Calculated properties

[HSE06@PBE] Bi1 Sb1 Sn1 Te4, isolated sheet (remark: doubtful: the step to a band edge, which was taken from another method's bands, may not hold here): valence band maximum below the vacuum level = 4.96 eV
[GGA-PBE] Au1 Co1 Sn2 (space group R3): volume = 20.2 Å³/atom
[SCAN] Lu1 O8 Ta2 Y1 (space group P2): electron effective mass = 1.86 m_e
[GGA-PBEsol] chalcopyrite CuAlTe2, uniaxial strain ∥ [110]: +1.2% (remark: without LO-TO splitting): top zone-centre optical mode = 320 1/cm
[PBE+D3] Cu2 In1 La2 (space group P4/mbm): density of electronic states g(E) within roughly 0.2 eV on either side of the Fermi level = 0.772 states/eV per atom
[GGA-PBEsol] Al3 As1 N1 P1 (space group P3m1), -0.8% equibiaxial strain in (0001): strain along the (0001) plane normal = 0.588 %
[r2SCAN meta-GGA] PbZnSeTe (space group P3m1): theoretical minimum direct energy gap = 1.714 eV
[vdW-DF-cx] Sc2Ge2O5 (space group P-3m1): theoretical energy band gap = 0.99 eV
[PW91] ordered GaP0.6As0.4 (space group R3m), -1.2% equibiaxial strain in (0001): electron effective mass = 0.07 m_e
[GGA-PBE] S4 Sn1 W1, isolated sheet: electron work function = 5.53 eV
[GGA-PBEsol] P8 Si3 Zr3 (space group P-6), under 20 GPa pressure: density of electronic states g(E) within roughly 0.4 eV on either side of the Fermi level = 0.360 states/eV per atom
[r2SCAN meta-GGA] Ga3V3N8 (space group P-6): theoretical energy band gap = 0.21 eV
[r2SCAN meta-GGA] ordered GaSe0.5S0.5, isolated sheet: directionally averaged hole effective mass (harmonic mean) = 2.683 m_e
[SCAN] ordered Ge0.25Si0.75 (space group R3m), under 1.5 GPa pressure: lowest optical phonon frequency at Γ (imaginary shown as negative) = 85.15 1/cm
[CHGNet 0.3.0 (machine-learned potential)] InAlNSb (space group P3m1), +3% shear strain between [11-20] and [1-100]: strain energy E_s = 0.467 meV/atom, shear stress τ = 0.236 GPa
[HSE06@PBE] Bi2 Ge1 Se2 Te2, isolated sheet (remark: doubtful): valence band maximum below the vacuum level = 4.99 eV
[GGA-PBEsol] ordered W0.75Mo0.25Si2 (space group C2/m), +1.5% equibiaxial strain in (001): longest center-to-vertex distance in the Mo coordination polyhedron = 2.643 angstrom, strain along the (001) plane normal = -0.559 %
[PET-OMat-S (machine-learned potential)] ordered Ge0.8Si0.2 (space group C2/m), -1.6% equibiaxial strain in (100): volume = 22.5 Å³/atom
[PBE+D3(BJ)] Sc1 Se2 Ta1 Te2 (space group P3m1), uniaxial strain ∥ [11-20]: +2% (remark: doubtful: the k-mesh, or the interpolation on it, may be too coarse): density of electronic states g(E) within roughly 0.2 eV on either side of the Fermi level = 0.629 states/eV per atom
[r2SCAN meta-GGA] Cs2 F6 Th1 (space group P-62m): Hill shear modulus = 18.27 GPa, modulus of elasticity (Hill average) = 48.28 GPa, single-crystal elastic constant C11 = 66.91 GPa, single-crystal elastic constant C12 = 36.49 GPa, single-crystal elastic constant C13 = 21.66 GPa
[PET-MAD-S 1.6 (machine-learned potential)] Br1 Cl1 I1 Pb1 Rb1 (space group Pmmm): Hill shear modulus = 8.28 GPa, modulus of elasticity (Hill average) = 21.78 GPa
[GGA-PBE] I3 Li6 N1 (space group I4/m): volume = 21.7 Å³/atom
[GGA-PBEsol] Hf1 N4 Nb3 (space group Imm2), +1% equibiaxial strain in (100): volume = 10.8 Å³/atom
[GGA-PBEsol] FeCoPd (space group P3m1): volume = 12.3 Å³/atom